First-principles data

GaSiO3 (P1) was studied in r2SCAN+rVV10, where its heat of formation equals -2.43 eV atom⁻¹. V$_3$Ca$_7$N$_9$ (No. 11) was studied in r2SCAN meta-GGA, where its heat of formation equals -1.33 eV atom⁻¹. TaTi$_3$HfN$_4$ (No. 8) was studied in r2SCAN meta-GGA, where its heat of formation equals -1.67 eV atom⁻¹. Within r2SCAN meta-GGA, La2Ni3Zn (R-3m) is found to have a heat of formation of -0.22 eV atom⁻¹. CoY$_3$O$_6$ (No. 36) was studied in r2SCAN+rVV10, where its heat of formation equals -3.25 eV atom⁻¹. Within r2SCAN+rVV10, TaCoB (Pmmn) is found to have a heat of formation of -0.62 eV atom⁻¹. PuPd7 (Fm-3m) was studied in r2SCAN meta-GGA, where its heat of formation equals -0.39 eV atom⁻¹. NdKO$_2$ (No. 166) was studied in r2SCAN meta-GGA, where its heat of formation equals -2.85 eV atom⁻¹. Zn$_2$SeS (No. 115) was studied in HSE06 hybrid DFT, where its heat of formation equals -0.91 eV atom⁻¹. Within r2SCAN+U+rVV10, BiCrO3 (Pnma) is found to have a heat of formation of -1.88 eV atom⁻¹. Within r2SCAN+rVV10, AlKTe$_2$ (No. 140) is found to have a heat of formation of -0.95 eV atom⁻¹. SnGeO$_4$ (No. 65) was studied in r2SCAN+rVV10, where its heat of formation equals -1.87 eV atom⁻¹. Pd$_2$SbPo (No. 187) was studied in r2SCAN+rVV10, where its heat of formation equals -0.34 eV atom⁻¹. InZrNi$_2$ (No. 194) was studied in r2SCAN meta-GGA, where its heat of formation equals -0.43 eV atom⁻¹. Pt3Si (C2/m) was studied in revTPSS, where its heat of formation equals -0.55 eV atom⁻¹. In experiments on Pt3Si (phase not stated), the formation enthalpy is -210.9 kJ/mol. Within r2SCAN+rVV10, BiPd$_2$Po (No. 187) is found to have a heat of formation of -0.31 eV atom⁻¹.